crystal & symmetry & case & functional & remark & result \\
\hline
amorphous InGaZnO4 with 6.9 OH groups/nm² & - & N atom (in C6H18N3Ti; bonded to 2 C and Ti, and to Ga of the surface) of the adsorbed product of the step O-H* + Ti(NMe2)4 → O-Ti(NMe2)3* + HNMe2, coverage 0.86 per nm² & HSE06 ΔSCF on r2SCAN+rVV10 geometries & not checked against measurements; one small patch, and a learned potential made the glass; the surface is metastable, as it has a lower form; the product may have lower forms & N 1s CLS vs. N bonded to 2 C and Ti in gaseous tetrakis(dimethylamido)titanium(IV) 0.62 eV \\
H-covered Si(001)-2×1, with one C atom just under the site & - & reaction H* + H* → H2(g) (recombinative desorption) at the two atoms of one dimer (Si-H and Si-H), 2.36 nm² cell & rev-vdW-DF2//r2SCAN+rVV10 & not checked against measurements & reaction energy including product desorption 2.01 eV; reaction energy with products still adsorbed 1.93 eV; energy required to desorb the gaseous product 0.07 eV \\
Si(100)-(2×1), with one H on each dimer atom & - & C atom (in C4H10AlO; bonded to 3 H and Al) of the adsorbed product of the step Si-H* + AlMe2(OiPr) → Si-AlMe(OiPr)* + CH4, coverage 0.85 per nm² & r2SCAN+rVV10 & the product may have lower forms & C–H bond length 1.09 Å; C–Al bond length 1.94 Å; height along the surface normal, measured from the adsorbate-free slab's topmost heavy atom 2.8 Å \\
a free-standing (100) film of 6 cation layers cut from monoclinic (P21/c) ZrO2 & - & with 2 HF taken up on each face per 28 Å² cell & PBEsol on r2SCAN+rVV10 geometries & not checked against measurements & γ_surf (mean of both faces, relative to the crystal and free HF at 0 K) -0.7 J/m²; excess energy over the bulk monoclinic (P21/c) polymorph and free HF molecules at 0 K -212.4 meV per cation; [E(slab + n HF) − E(bare slab) − n E(HF)]/n -2.017 eV \\
bare Ru(0001) slab & - & reaction [C5H6O2]H* + Hf(NMe2)4 → [C5H6O2]Hf(NMe2)3* + HNMe2 (Hf(NMe2)4 = tetrakis(dimethylamido)hafnium) at a full inhibitor layer of acetylacetone (enol) (bound by Hacac → C5H7O2* + ½ H2; 2.5 per nm²), 1.57 nm² cell, gas at 10 Pa & transition-state theory on optB88-vdW//r2SCAN+rVV10 & not checked against measurements; with estimated vibrations & log₁₀ of the net reaction rate per surface site (s⁻¹) at 150 °C, side reactions ignored 0.8; log₁₀ of the net reaction rate per surface site (s⁻¹) at 250 °C, side reactions ignored -0.7; log₁₀ of the net reaction rate per surface site (s⁻¹) at 350 °C, side reactions ignored -1.6 \\
polar orthorhombic (Pca21) HfO2 with Y on 3.12% of the cation sites and Ta on 3.12% of the cation sites & - & stress-free, one quasi-random Hf30YTaO64 cell & hybrid DFT (HSE06) & not checked against measurements & mean electronic dielectric constant 4.43 \\
short-circuited TaC(111)/HfO2(001)/TaC(111) capacitor with a polar Pca2_1 film and C-terminated electrodes & - & 8 cation planes thick, rock-salt TaC strained to fit the film, single domain, polarization counted from cubic fluorite & r2SCAN+rVV10 & not checked against measurements & avg. out-of-plane polar cation–anion offset (bulk) 0.29 Å \\
tetragonal (P42/nmc) ZrO2 co-doped with 6.25 at.% La and 3.12 at.% Mo (cation basis) & - & stress-free, one quasi-random Zr29La2MoO64 cell & hybrid DFT (HSE06) & the same calculation in r2SCAN+rVV10 missed its lab check & εr^S (static, mean) 42.9; smallest principal value of εr^S (static) 23.4; intermediate principal static κ at fixed strain 49.3; highest principal static k value at fixed strain 56.1 \\
atomic carbon adsorbed as a layer on Rh(211) & - & 1.07 nm² cell & RPBE//rev-vdW-DF2 & the surface itself rearranges & average formation energy per adsorbate at a coverage of 5.6 nm⁻², relative to gas-phase CH4 and H2 1.68 eV; average formation energy per adsorbate at a coverage of 7.5 nm⁻², relative to gas-phase CH4 and H2 1.75 eV; average formation energy per adsorbate at a coverage of 9.4 nm⁻², relative to gas-phase CH4 and H2 1.79 eV; average formation energy per adsorbate at a coverage of 11.2 nm⁻², relative to gas-phase CH4 and H2 1.89 eV; average formation energy per adsorbate at a coverage of 13.1 nm⁻², relative to gas-phase CH4 and H2 2.09 eV \\
monoclinic HfO2 & P21/c, no. 14 & substitutional C on the O site (C_O), on the O site with 3 Hf neighbours at a mean 2.08 Å, net spin 1 μB at charge +1 and 0 μB at charge 0, in a metastable form at charge 0 & DD-r2SCAN & it has rearranged away from the named sites; one charge is never the lowest (negative U) & total mass-weighted distortion ΔQ (+1/0) 5.02 amu^½ Å; largest atom displacement on changing charge state, +1/0 0.49 Å \\
β-Si3N4(0001) with 6.0 OH and 6.0 NH per nm² & - & reaction O-[C3H9Si]* + MoCl5 → O-MoCl4* + [C3H9Si]Cl at a full inhibitor layer of (dimethylamino)trimethylsilane (bound by SiMe3(NMe2) + H* → SiC3H9* + C2H7N; 2.0 per nm²), less one molecule per cell,, 1.50 nm² cell, gas at 10 Pa & transition-state theory on r2SCAN+rVV10 & not checked against measurements; an unconfirmed saddle; the slab has a lower form; with estimated vibrations & log₁₀ of the net reaction rate per surface site (s⁻¹) at 250 °C, side reactions ignored -19.0; log₁₀ of the net reaction rate per surface site (s⁻¹) at 400 °C, side reactions ignored -14.8; log₁₀ of the net reaction rate per surface site (s⁻¹) at 550 °C, side reactions ignored -12.2 \\
vinyltrimethylsilane adsorbed on α-cristobalite SiO2(101) with 4.9 single silanols per nm² & - & coverage 0.61 per nm², intact & ωB97M-V//r2SCAN+rVV10 & the same calculation in r2SCAN+rVV10 missed its lab check & E_ads (negative for stable adsorption) -0.63 eV \\